[r2SCAN] Zn at the (10-13)[1-210] symmetric tilt grain boundary in hcp Ru, one solute atom per 0.67 nm² (remark: not checked against measurements; the host has moments that may be an artifact): segregation energy to the free surface, referenced to a substitutional solute in bulk Ru, most favourable site on either fracture surface (negative favours segregation) = -1.68 eV